Simulation summary

As2 Si1 Zn1 (R3m) (at 6 gigapascals) was studied in WC, where its DOS near E_F (about ±0.2 eV) equals 0.147 states/eV per atom.

Within HSE06 hybrid DFT, intermetallic Zr₆CuIn (Pm3̄) is found to have a DOS near E_F (about ±0.2 eV) of 0.816 states/eV per atom, a modulus of rigidity (Hill average) of 54.02 GPa, an E_VRH of 136.9 GPa, a C11 of 196.4 GPa, a C12 of 48.48 GPa and a C44 of 43.68 GPa.

Within HSE06+D3(BJ), TiTe2 (P63mc) is found to have a DOS near E_F (about ±0.2 eV) of 0.343 states/eV per atom.

Within DFT (PBEsol), gold boride (AuB) (I4/mmm) is found to have a DOS near E_F (about ±0.2 eV) of 0.257 states/eV per atom, an avg. Fermi velocity v_F of 10.26 10⁵ m/s, a Drude ħω_p (rms average over x, y and z) of 7.205 eV, an intraband plasma frequency ω_p (E ∥ ab) of 8.130 eV, an unscreened plasma frequency along c of 4.853 eV and a direction-averaged resistivity scaling figure of merit (ρ_0λ) of 9.928 10⁻¹⁶ Ω m².

Within MS1, Sn3C2Ge (Imm2) is found to have a DOS near E_F (about ±0.2 eV) of 0.063 states/eV per atom.

Within DFT (PBEsol), calcium gold aluminum germanide (Ca₃AuAl₃Ge₂) (P6̄2m) is found to have a DOS near E_F (about ±0.2 eV) of 0.181 states/eV per atom, a modulus of rigidity (Hill average) of 56.57 GPa, an E_VRH of 133.4 GPa, a C11 of 131.0 GPa, a C12 of 32.84 GPa and a C13 of 36.85 GPa.

Ag1 As1 Cl6 Cs1 (C2) was studied in r2SCAN meta-GGA (remark: doubtful: the average over energy may be far from the value at the Fermi level itself, and can even change the other way), where its DOS near E_F (about ±0.2 eV) equals 0.580 states/eV per atom.

Within r2SCAN meta-GGA, C1 Sn1 Zr2 (R3̄m) (using the Ti₂CSn cell parameters) is found to have a DOS near E_F (about ±0.2 eV) of 0.359 states/eV per atom, an avg. Fermi velocity v_F of 5.674 10⁵ m/s, a Drude ħω_p (rms average over x, y and z) of 5.168 eV, an intraband plasma frequency ω_p (E ∥ ab) of 5.525 eV, an unscreened plasma frequency along c of 4.369 eV and a direction-averaged resistivity scaling figure of merit (ρ_0λ) of 13.51 10⁻¹⁶ Ω m².